Computed values

Hf2CoAs in P2_1/m, no. 11 by r2SCAN -> Co-site μ_spin magnitude (incl. SOC) 0.77 μB
Rb2HgTiS4 in Fddd, no. 70 by r2SCAN+rVV10 -> normalized first moment of the occupied S 3p projected density of states about the VBM -1.93 eV
CoSc6Te5 in C2/m, no. 12 by r2SCAN+rVV10 -> volume scaling exponent of the magnetic moment 1.21, bulk modulus (K) 60.5 GPa
HfTi7N8 in Fm-3m by r2SCAN -> ε2^inter(0.5 eV) 35, ε2^inter(0.75 eV) 9.8, ε2^inter(1 eV) 5.2, ε2^inter(1.25 eV) 4.0, ε2^inter(1.5 eV) 2.1, ε2^inter(2 eV) 1.6
TaW in Imma, no. 74 by r2SCAN -> cell volume per atom 16.8 Å^3/atom
C6H7IO3 in P2_1, no. 4 by r2SCAN+rVV10 -> DOS effective mass md* of the conduction band 4.3 m_0, 300 K effective density of conduction-band states NC 2.3e+20 per cm³, energy offset of the second conduction band from the first 0.00 eV, hole effective mass 2.6 m_0, DOS effective mass m*_DOS (holes) 3.3 m_0, 300 K effective density of valence-band states NV 1.5e+20 per cm³
AgZnPO4 in P2_1, no. 4 by HSE06 -> calculated Eg (direct) 3.94 eV, calculated energy gap including spin-orbit interaction 3.83 eV
Rb3SmTb2S6 in C2/m, no. 12 by r2SCAN+rVV10 -> hole effective mass along b 0.63 m_0, hole effective mass along a 0.63 m_0, hole effective mass perpendicular to the ab plane 4.1 m_0